Calculated properties

Within DFT (PBEsol), the (001) facet of GeO₆Ti₂ (space group C2) (11.9 Å film) is found to have a computed smallest direct gap of 3.439 eV.